{"formula": "KNaSnPbBr6", "sg": "R3", "xc": "PBEsol", "formation energy from the elements [eV atom⁻¹]": -1.28}
{"formula": "Al7Sb", "sg": "P-6m2", "xc": "MACE-MPA-0 (machine-learned potential)", "formation energy from the elements [eV atom⁻¹]": 0.13}
{"formula": "Na2SnCl6", "sg": "P-31m", "xc": "PBEsol", "formation energy from the elements [eV atom⁻¹]": -1.36}
{"formula": "InGa4AsSb4", "sg": "R3m", "xc": "r²SCAN+D3(BJ)", "remark": "doubtful: it includes the strain energy of another functional's geometry", "formation energy from the elements [eV atom⁻¹]": -0.21}